Calculated properties

compound	functional	remark	mean Fermi speed [10⁵ m/s]	electron spin polarization in an energy window around EF [%]	maximum spin magnetic moment on a single atom [Bohr magnetons]	measured
wurtzite MnTe	PBEsol	not the ground state	1.326	-72.48	4.318	MnTe (NiAs type, P63/mmc): ordered moment = 5 μB (for Mn)